DFT results

compound & space group & case & method & result & expt. \\
\hline
Ti18Al5Sb6N9 & Cm & - & r²SCAN & volume 15.1 Å3/atom & - \\
RuPt3 & R-3m & - & LDA & bulk modulus B$_0$ 320 GPa & - \\
Ni2In2O7 & Fd-3m & element: O & r²SCAN+U & surface oxygen vacancy formation energy 1.73 eV & - \\
AgMg2GaSe4 & I-42m & - & HSEsol & calculated E$_g$^dir 2.43 eV; calculated band gap with SOC 2.35 eV; crystallographic density D$_x$ 4.50 g/cm3; decomposition energy (negative if stable) 17 meV atom⁻¹ & - \\
InVO$_2$F$_4$ & P2/c & - & r²SCAN+rVV10 & bulk modulus B$_0$ 38 GPa & - \\
BaTa$_2$O$_6$ (barium metatantalate) & P-31m & - & r²SCAN & crystallographic density D$_x$ 7.02 g/cm3; decomposition energy (negative if stable) 17 meV atom⁻¹; energy of cohesion 7.15 eV per atom & BaTa2O6 (hexagonal, P6/mmm): density = 7.65 g/cm³ (experimental density) \\
NiIrGe$_2$ & P2$_1$/c & (110)-oriented surface, treated as non-magnetic & r²SCAN+rVV10 & WF 5.00 eV & - \\
OsIr$_2$ & Immm & (101)-oriented surface & r²SCAN+rVV10 & WF 5.56 eV & - \\
AcPt$_2$As$_2$ & Pnma & - & r²SCAN & total magnetic moment per atom 0.00 μ_B/atom & - \\
MgAlB$_4$ & P6/mmm & (0001)-oriented surface & r²SCAN+rVV10 & E$_{surf}$ 2.11 J/m^2 & - \\
K$_2$MgSiS$_4$ & Fddd & - & r²SCAN+rVV10 & total magnetic moment per atom 0.00 μ_B/atom & - \\
Y$_2$Zr$_4$C$_5$ClF & R3m & - & r²SCAN+rVV10 & E$_{form}$ -1.46 eV per atom & - \\
Sc$_2$Tc$_3$Ge & P6$_3$/mmc & - & r²SCAN & rigidity modulus 59 GPa; modulus of elasticity 158 GPa & - \\
Pt$_8$Be & I4/mmm & (301)-oriented surface & r²SCAN & E$_{surf}$ 1.65 J/m^2 & - \\
SrY$_9$Ga$_2$S$_8$ & P2/m & (010)-oriented surface & PBEsol & E$_{surf}$ 0.71 J/m^2 & - \\
K$_4$Ba$_8$SbAs$_3$O$_4$ & Pm & - & r²SCAN+rVV10 & crystallographic density D$_x$ 4.80 g/cm3; decomposition energy (negative if stable) 26 meV atom⁻¹; energy of cohesion 3.96 eV per atom & - \\